La3Sn [Pm-3m] was studied in DFT-r2SCAN, where its net spin moment equals 0.21 μ_B/atom.